DFT results

orthorhombic GeSi2C2Sn (space group Imm2)
functional: r²SCAN
ΔHf: 0.3 eV/atom